DFT results

[DFT-LDA] Co5CuSn2 (space group Pmm2): DOS near E_F (about ±0.2 eV) = 1.481 states/eV per atom, degree of spin polarisation around E_F = -62.34 %, maximum local spin moment = 1.043 μB
[DFT-LDA] hexagonal Ni₆BSi₂ (space group #189): DOS near E_F (about ±0.2 eV) = 0.422 states/eV per atom
[DFT (PBEsol)] orthorhombic Cu₃Rh (space group #67), lattice parameters set to CoCu₃ values: DOS near E_F (about ±0.2 eV) = 0.644 states/eV per atom
[r2SCAN meta-GGA] tetragonal RuCaO₂S (space group #123), lattice parameters set to SrRuO₂S values: DOS near E_F (about ±0.2 eV) = 0.727 states/eV per atom, degree of spin polarisation around E_F = 28.20 %